Simulation summary

1. rutile TiO2 (P42/mnm), Ga on Ti's site next to a vacancy of O, charge 0, spin 1/2, about C1 symmetry, nucleus: O with 3 Ti at 1.86 to 2.01 Å, 2.01 Å from the atom with the most spin: r²SCAN on HSE06 geometries (remark: the defect's images may have set the spin's place; in a test radical the isotropic part was over 25% off the all-electron value) ¹⁷O hyperfine coupling (Axx + Ayy + Azz)/3 4.01 MHz, ¹⁷O dipolar hyperfine coupling T (A∥ = a_iso + 2T) -2.08 MHz
2. Ga3AlP4 (P-43m, No. 215), substitutional platinum impurity at the gallium site (Pt_Ga), an ordered alloy: r²SCAN with HSE06 band edges (remark: a charge may not be stable) most positive thermodynamically stable charge state 2 e, lower end of the stable charge-state range -3 e
3. MgO (Fm-3m, No. 225), complex of a vacancy on the magnesium sublattice and a substitutional titanium impurity at the magnesium site (V_Mg–Ti_Mg), charge +2, spin 1, about C2v symmetry, nucleus: O with 6 Mg at 2.08 to 2.14 Å, 2.95 Å from the atom with the most spin, mean of 4 alike: HSE06 (remark: HSE06, which gave the structure, may spread the hole too far) ¹⁷O hyperfine coupling (Axx + Ayy + Azz)/3 -1.04 MHz, ¹⁷O dipolar hyperfine coupling T (A∥ = a_iso + 2T) -2.56 MHz, ¹⁷O quadrupole coupling constant -0.72 MHz, EFG asymmetry parameter η 0.51, net spin within the atom's Voronoi cell 0.028 electrons, s-orbital spin population in the atom's PAW sphere 0.001 electrons
4. amorphous Ga-Zn-O with Ga:Zn = 5:1, O vacancy holding one H (charge 0; as H on metal; the missing O was bonded to 3 Ga; nearest metals Ga at 1.5 Å, Ga at 2.9 Å, Ga at 3.1 Å, Ga at 3.2 Å and Ga at 3.3 Å): LAK on r²SCAN geometries (remark: not checked against measurements; a learned potential made the glass; this form is never the stable one in HSE06) standard deviation of the full EPR spectrum due to In, Ga and H hyperfine splittings 70.4 mT, root-mean-square width of the entire electron spin resonance spectrum arising from indium, gallium and hydrogen hyperfine interactions (neglecting the nucleus that broadens it most) 24.9 mT, participation ratio P of the spin distribution (~170-atom cell, whole cell = 1) 0.042
5. MgZn3Se4 (P-43m), interstitial Ar, an ordered alloy, in the growth that favours it most, with chemical potentials relative to the elements of 0 eV for Ar: r²SCAN with HSE06 band edges (remark: a lower state may be missing; the guest may have taken a host atom's site; not checked against measurements) E_f(q = +2, EF = E_VBM) 2.07 eV
6. amorphous oxide with a metal composition of In:Ga:Zn = 2:3:1, H atom (of a hydroxyl; nearest O at 0.989 and 1.70 Å; its O has Ga at 1.87 Å (which has 4 O), In at 2.19 Å (6 O)) at interstitial H (charge -1; as a hydroxyl; nearest metals Ga at 2.5 Å, In at 2.7 Å, In at 2.8 Å, In at 3.0 Å and Ga at 3.0 Å): LAK on r²SCAN geometries (remark: such values missed their lab check, which had only other elements; a learned potential made the glass; it may ionize in a larger cell; metals trap two of the electrons, and in HSE06 such forms are almost never as stable as charge +1) C_Q (e²qQ/h) of ²H 0.214 MHz, EFG asymmetry parameter η 0.06
7. antipolar Pbca HfO2 (010) slab in vacuum (6 cation layers), indexed on a 10.0 × 5.2 × 5.0 Å cell, with 2 H2O taken up on each face per 50 Å² cell: r²SCAN+rVV10 (remark: this method missed its lab check; the bare film is only metastable) average adsorption energy E_ads per H2O molecule, referenced to the clean slab (negative if favourable) -2.557 eV
8. step CH3CH2I* → CH2CH2I* + H* on COD-precovered Ru(0001) (1.3 COD/nm²), 1.59 nm² cell, cod: 1,5-cyclooctadiene: r²SCAN+rVV10//rev-vdW-DF2 (remark: the same calculation in rev-vdW-DF2 missed its lab check on clean surfaces' barriers; any barrier to entering the layer is left out; the saddle is mainly another motion than the bond's breaking; a reactant or product has no intact minimum; further bonds break past the saddle) transition-state level on the energy profile, with the gas-phase reactant as zero -1.28 eV